r²SCAN predicts that La2Pd4SnSb3 in P-4m2 has a CIE L* of 75, a CIELAB a* (+ red, − green) of 0.00, a CIELAB yellow-blue coordinate b* of 6 and a chroma (C*$_{ab}$) of 6.
r²SCAN gives Tl3Cr2HfS6 in C2/m a density of states at the Fermi level of 0.19 per eV per atom.